Calculations on monoclinic NiS$_6$F$_2$ (C2/m) with rVV10 yield an electron effective mass of 1.30 m_e.
With DFT (PBEsol), we obtain for rhombohedral CdSnSeTe (R3m) an electron effective mass of 0.44 m_e.
Calculations on hexagonal LiCaAs (lithium calcium arsenide) (P-6m2) with DFT-LDA (remark: doubtful: the gap is so narrow that the bands may be inverted) yield an electron effective mass of 0.56 m_e.
Calculations on orthorhombic CaMgS$_2$ (calcium magnesium sulfide) (Cmcm) with DFT-LDA yield an electron effective mass of 0.55 m_e.